First-principles data

1. clean monoclinic HfO2(001) surface, surface Hf atom (bonded to 5 O, and to 2 O of the adsorbate; 0.8 Å below the adsorbate-free surface's top heavy atom) beside reacted Si(OEt)4 (split into C6H15O3Si (on Hf and O) and C2H5O (on Hf)), areal coverage of 0.95 per square nanometer: PBEsol ΔSCF on r2SCAN+rVV10 geometries (remark: its lab check passed, but had no case like this; the surface is metastable, as it has a lower form; its calibration, in a metal, may not carry over; other products may be lower; less sure for a transition metal in a compound) Hf 4f7/2 BE (vs. E_vac of the adsorbate-free surface, one-point calibration to experiment) 21.94 eV
2. β-Si3N4(0001) with NH2 and NH coverages of 6.0 and 6.0 nm⁻², etch step (*N)2(*NH)SiF + HF(g) → (*N)2SiF2···*NH2 (HF adding across the Si-N back bond (to *NH); biaxially strained by -2%), simulation box with 1.44 nm² in-plane area: rev-vdW-DF2//r2SCAN+rVV10 (remark: not checked against measurements) ΔE_ads prior to reaction (< 0 when bound) -0.75 eV
3. amorphous 2:3:1 indium-gallium-zinc oxide, In atom (bonded to 5 O; 3.39 Å from the defect) at interstitial H (charge -1; as H on metal; nearest metals In at 1.9 Å, In at 2.0 Å, Ga at 3.0 Å, Ga at 3.2 Å and In at 3.4 Å): HSE06 on r2SCAN geometries (remark: such values missed their lab check, which had only other elements; a learned potential made the glass; the structure isn't a minimum in HSE06; usually not the lowest form at this charge) C_Q(¹¹⁵In) 222 MHz
4. initially bare (100) surface of ZrN after replacing 9.5 N per nm² with 3 F each, periodic surface cell, 0.84 nm² in area: r2SCAN+rVV10 (remark: a rebuilt layer, which a real surface needn't reach; its electronic state is in doubt) work function Φ 5.21 eV, work-function difference, modified minus unmodified surface 2.92 eV